First-principles data

MgHgSeS (P3m1); r²SCAN's bands fitted to HSE06's (with spin-orbit coupling); band gap of the bands used, in HSE06 with spin-orbit coupling: 1.48 eV